According to harmonic transition-state theory on rev-vdW-DF2, HCHO* → CH₂* + O* on Mo(110) with 10.7 × 10¹⁴ O atoms/cm² present beforehand (surface cell area 1.12 nm²) (remark: this method missed its lab check on clean surfaces' barriers; the layer has a lower arrangement that the search missed; any barrier to entering the layer is left out) has a common logarithm of the reaction probability per surface collision from the gas phase at 300 °C, layer blocking not included of 0.0.